Computed values

| Crystal | Space group | System | Functional | Remark | Ionization energy [eV] |
|---|---|---|---|---|---|
| Ca2 I1 N1(11-20) surface | R-3m, no. 166 | slab thickness = 3.8 Å | DFT (PBEsol) | - | 3.4 |
| Bi1 S1 Sb1 Te2 | R3m, no. 160 | free-standing 2D crystal, number of layers: 1 | r²SCAN+D3(BJ) | doubtful | 5.0 |
| Ge1 O4 Si1(110) surface | C222_1, no. 20 | slab thickness = 15.2 Å | DFT (PBE) | - | 8.2 |
| Ge4 H1 | - | free-standing 2D crystal, H → Br in the outermost H layer | MS2 | - | 5.7 |
| Cr1 O4 Pb1(001) surface | P2_1/c, no. 14 | slab thickness = 10.4 Å | DFT (PBEsol) | doubtful | 7.3 |
| Cu3 In1 O2(0001) surface | R-3m, no. 166 | slab thickness = 6.5 Å | DFT (PBEsol) | - | 4.8 |
| Ge1 Si3(010) surface | Imm2, no. 44 | 19.2 Å film with H-terminated surfaces | r2SCAN meta-GGA | - | 4.5 |
| Si3GeSn2 | Imm2 | (100) surface, 8.2 Å film, hydrogen-capped | DFT (PBE) | - | 4.5 |